Simulation summary

rSCAN run on AlB2N3 in Imm2 finished: calculated smallest direct gap = 3.945 eV